## low-density non-crystalline InGaZnO4 (mass density 4.75 g/cm³), O atom (neighbours Ga at 1.86 Å (which has 4 O), Ga at 1.87 Å (3 O), Ga at 1.94 Å (4 O); 3.0 Å from the defect) at an O vacancy holding two H (charge +1; as H2; the missing O was bonded to 1 Ga and 2 Zn; nearest metals Ga at 1.8 Å, Zn at 2.6 Å, Zn at 2.8 Å, In at 3.1 Å and Ga at 3.7 Å)
HSE06 on r²SCAN geometries results
remark: a learned potential made the glass; the structure isn't a minimum in HSE06; this form is never the stable one in HSE06
net s spin on the atom (in its PAW sphere): 0.005 electrons
net p spin on the atom (in its PAW sphere): 0.053 electrons

## splitting of surface-bound SiI2OC(CH3)(CHC(CH3)(O)) into surface-bound SiIOC(CH3)(CHC(CH3)(O)) and one I adatom on the CsCl-type RuSi(110) slab terminated by Ru and Si
harmonic transition-state theory on RPBE//rev-vdW-DF2 results
log10 of the forward rate constant in s⁻¹ (200 °C): 7.8
log10 of the forward rate constant in s⁻¹ (300 °C): 8.4
log10 of the forward rate constant in s⁻¹ (400 °C): 8.9
log10 of the backward rate constant in s⁻¹ (300 °C, per site at unit coverages): 6.9

## an isolated pair of neutral As and Rb atoms, lowest electronic state found, head-on collision, by centre-of-mass energy
scalar-relativistic PBE0 results
remark: not checked against measurements
distance of closest approach (at 1 eV): 2.275 Å
distance of closest approach (at 3 eV): 2.017 Å
distance of closest approach (at 10 eV): 1.697 Å
distance of closest approach (at 30 eV): 1.415 Å
distance of closest approach (at 100 eV): 1.110 Å
distance of closest approach (at 300 eV): 0.844 Å

## bcc molybdenum, Ta_{Mo}–v_{Mo} complex, ground-state configuration along the migration path
DFT (r2SCAN) results
remark: a rival form or path lies close; the same calculation in PBEsol missed its lab check
lowest principal value of the elastic dipole (positive if it expands the crystal): -6.0 eV
middle principal value of the elastic dipole (positive if it expands the crystal): -6.0 eV
highest principal value of the elastic dipole (positive if it expands the crystal): -5.8 eV

## perovskite-structured SrZrO3, 0% biaxial strain in the (111) film plane, Pnma symmetry
DFT-PBEsol results
remark: not checked against measurements
strain energy relative to the stress-free cell: 0.7 meV per formula unit
mean in-plane stress (positive if tensile): 0.5 GPa

## zinc selenide (ZnSe) (space group F-43m, No. 216), intrinsic-type stacking fault on the (111) plane, 2% biaxial compressive strain in the plane
LDA on r²SCAN geometries results
step in an electron's potential energy across the fault (going towards the cation face): -0.012 eV

## Σ = 99 (557) symmetric [1-10] tilt boundary in fcc Al
DFT (r2SCAN) results
remark: not checked against measurements
work of separation: 1.52 J/m²

## gas-phase protolysis Ni(CH2CHCH2)Cp + HCOOH → Ni(HCOO)Cp + CH3CHCH2
PW6B95-D3(BJ)//ωB97X-D3(BJ) results
remark: the same calculation in ωB97M-V missed its lab check on activation energies; spin-contaminated; part of the path wasn't followed, so the barrier may be higher
activation enthalpy at 298 K (from separated reactants, singlet path): 55.5 kJ/mol

## interstitial O in amorphous In-Ga-Zn oxide (In:Ga:Zn = 3:1:1), at a site where it rests at charge 0 as a peroxide ion, with O bonded to Ga at 1.97 Å, In at 2.19 Å, and O bonded to Zn at 2.01 Å, In at 2.20 Å, Fermi level at the conduction band minimum, against ½O2
hybrid DFT (HSE06) results
remark: a learned potential made the glass; not checked against measurements, and a related check on crystals missed; a single hole may be bound too weakly; one site in one model; a lower form of another sort isn't counted
formation energy (charge -1): 1.22 eV

## otherwise clean Si(001)-2×1, with one Ga atom just under the site, reaction H* + H* → H2(g) (recombinative desorption) at the two atoms of one dimer (Si-H and Si-H), 2.36 nm² cell
rev-vdW-DF2//r²SCAN+rVV10 results
remark: not checked against measurements
reaction energy (to the separated products): 1.78 eV
reaction energy (to the adsorbed products, before desorption): 1.71 eV
desorption energy of the gaseous product: 0.07 eV

## amorphous In-Zn oxide (In:Zn = 1:1), O atom (bonded to 3 In and 1 Zn; 3.90 Å from the defect) at interstitial H (charge -1; as H on metal; nearest metals In at 1.8 Å, In at 2.0 Å, In at 2.9 Å, In at 2.9 Å and In at 3.0 Å)
LAK on r²SCAN geometries results
remark: such values missed their lab check; a learned potential made the glass; usually not the lowest form at this charge
quadrupole coupling C_Q of ¹⁷O: 2.61 MHz

## clean TiN(100), surface N atom (bonded to 5 Ti, and to Mo of the adsorbate; level with the adsorbate-free surface's top heavy atom) beside the adsorbed product of the step MoO2Cl2 → MoO2Cl* + Cl*, at a coverage of 0.86/nm²
RPBE ΔSCF on r²SCAN+rVV10 geometries results
remark: its lab check passed, but had no case like this; the product may have lower forms
core-level N 1s binding energy (from the Fermi level, calibrated to one measured line): 397.49 eV
core-level N 1s binding-energy shift (relative to the substrate's own line): 0.27 eV